formula & symmetry & case & theory & V/N [Å³/atom] \\
\hline
LaMgAl & Pnma & without spin polarization & r2SCAN & 27 \\
Bi3O4I & P4/mmm & - & r2SCAN+D4 & 19 \\